| crystal | symmetry | functional | energy of exfoliation [meV/Å²] | exfoliation energy E_exf [meV atom⁻¹] | E_exf (lower-energy stacking) [meV/Å²] | vacuum level shift ΔE_vac across the layer [eV] |
|---|---|---|---|---|---|---|
| Te2Se | R3m | r²SCAN+rVV10 | 20.6 | 98 | 22.5 | 0.61 |